Within r2SCAN on r2SCAN+rVV10 geometries, the adsorbed product of the step Si-H* + Ti(NMe2)4 → Si-Ti(NMe2)3* + HNMe2 on (2×1)-reconstructed Si0.5Ge0.5(100) with each dimer atom capped by a single H (coverage 0.82 per nm²) (remark: one random arrangement of the alloy; the product may have lower forms) is found to have an adsorption-induced vacuum level shift ΔE_vac (relative to the surface without adsorbate) of -0.96 eV. Intact adsorbed Zr(NMe2)4 on α-cristobalite SiO2(101) with 4.9 Q³ silanols/nm² (coverage 0.61 per nm²) was studied in r2SCAN on r2SCAN+rVV10 geometries (remark: at best metastable, as a reacted form is lower), where its adsorption-induced vacuum level shift ΔE_vac (relative to the surface without adsorbate) equals -0.92 eV.